DFT results

| formula | symmetry | theory | elastic stiffness coefficient c<sub>33</sub> [GPa] | elastic stiffness coefficient c<sub>44</sub> [GPa] | Poisson's ratio (Hill) | polycrystalline longitudinal sound velocity [km s⁻¹] | shear sound speed (polycrystalline) [km s⁻¹] | Debye characteristic temperature from elastic data [K] |
|---|---|---|---|---|---|---|---|---|
| Cd<sub>5</sub>ZnSTe<sub>5</sub> | P3m1 | PBEsol | 78.77 | 12.64 | 0.347 | 3.353 | 1.622 | 171.9 |